Simulation summary

Formula, Space group, Case, Theory, Remark, Result, experiment
CuCo2GaO4, "C2/m, monoclinic", +0.8% biaxial strain in the (100) plane, PET-MAD-S 1.6 (machine-learned potential), -, E(ε) − E(0) 1.492 meV per atom; ⟨σ∥⟩ (tension positive) 2.886 GPa, -
LaSnPt2, "P4/mmm, tetragonal", -, r²SCAN, -, density of states within about 0.2 eV of the Fermi energy 0.439 states/eV per atom; modulus of rigidity (Hill average) 21.74 GPa; Young's modulus E in the Hill approximation 61.28 GPa; elastic modulus C11 150.7 GPa; elastic modulus C12 103.0 GPa; elastic modulus C13 90.16 GPa, -
A15 V3Co, -, -, PBEsol, -, ΔEf -0.22 eV per atom, -
Sc3In2AlN6, "C2/m, monoclinic", -1.5% biaxial strain in the (001) plane, PBE, doubtful, hole effective mass mh* harmonically averaged over directions 0.471 m0, -
cubic perovskite strontium titanium oxide, -, -, LDA, doubtful, frequency of the lowest Γ-point optical mode (negative values denote imaginary frequencies) 52.01 cm⁻¹, -
PbCaZrSnO6, "F-43m, cubic", -, PBE0@PBE, -, calculated minimum direct band gap 5.404 eV, -
ScIn4GaN6, C2/m, -0.8% biaxial strain in the (001) plane, MACE-MPA-0 (machine-learned potential), -, mean atomic volume 12.2 Å³ per atom, -
InGa2SbAs2, P3m1, -, PET-OMat-S (machine-learned potential), -, ΔEf -0.21 eV per atom, -
W3MoSi8, C2/m, -3% biaxial strain in the (010) plane, PBE, -, density of states within about 0.4 eV of the Fermi energy 0.100 states/eV per atom, -
hafnium(IV) selenide (HfSe2), "P63/mmc, hexagonal", -, LDA, doubtful: it includes the strain energy of another functional's geometry, energy relative to the 1T phase 174.5 meV per atom, -
wurtzite beryllia, -, -1.6% uniaxial strain along [0001], PBEsol+D3(BJ), -, calculated band gap 7.62 eV, "unstrained BeO (P63mc): band gap 10.59 eV (ground-state structure, not zinc-blende; at Γ)"
LaLuO3, P3m1, +1.2% biaxial strain in the (0001) plane, PBE, -, frequency of the lowest Γ-point optical mode (negative values denote imaginary frequencies) 93.38 cm⁻¹, -